Formula, Symmetry, Functional, Result
ZnMnO2, Pna21, r2SCAN+U, largest magnetic moment from the spin density integrated over an atomic sphere 4.03 μB; average spin splitting within 1 eV below the valence band maximum 0.014 eV; average spin splitting within 1 eV above the conduction band minimum 0.00 eV; relative energy of the lowest-lying non-altermagnetic spin structure (lowest altermagnet taken as zero) 14 meV per magnetic atom
Y6GeTe2S3, C2/m, HSE06, calculated E_g^SOC 0.00 eV
ScBiS2, P1, r2SCAN+rVV10, distance between the nearest scandium and sulfur atoms 2.51 Å; distance between the nearest bismuth and sulfur atoms 2.66 Å
NpO2H2Cl, P21/m, r²SCAN, atomic volume 12.8 Å3/atom
InLiTeSe, Cc, r2SCAN+rVV10, electric field gradient V_zz at Li 0.057 ×10²¹ V/m²; EFG asymmetry parameter η at the Li site 0.93; size of the Li NMR quadrupolar coupling C_Q 0.056 MHz; highest nuclear quadrupole resonance frequency of lithium 0.032 MHz; electric field gradient V_zz at In 0.62 ×10²¹ V/m²; EFG asymmetry parameter η at the In site 0.55
C12H28BrN, I-4, r2SCAN+rVV10, distance between the nearest carbon and hydrogen atoms 1.09 Å; distance between the nearest carbon and nitrogen atoms 1.51 Å; distance between the nearest hydrogen and bromine atoms 2.81 Å
ZrPdAs, Pmmn, r²SCAN, absorption cross section per unit volume of a small sphere in water from 400 to 700 nm 12 μm²/μm³; absorption cross section per unit volume of a small sphere in water from 700 to 1350 nm 5.1 μm²/μm³
La6SbTe3S2, C2/m, r2SCAN+rVV10, "L* (CIELAB colour) 52; CIELAB a* (+ red, − green) -6; colour coordinate b* -7; metric chroma C*_ab 9"
Be2PH, Pm, r²SCAN, elastic constant C44 57.0 GPa; elastic constant C55 41.0 GPa; elastic constant C66 84.4 GPa; elastic constant C15 -14.7 GPa; elastic constant C25 3.3 GPa; elastic constant C35 -10.6 GPa
IrPdSe4, P2/m, r2SCAN+rVV10, density of states at the Fermi energy including spin-orbit interaction 0.29 per eV per atom
Sr3NI3, C2/m, r2SCAN+rVV10, enthalpy of formation -1.60 eV per atom
Sc2NSe, R-3m, r²SCAN, average Bader volume of Sc 10.1 Å^3; average Bader volume of N 16.0 Å^3; average Bader volume of Se 25.4 Å^3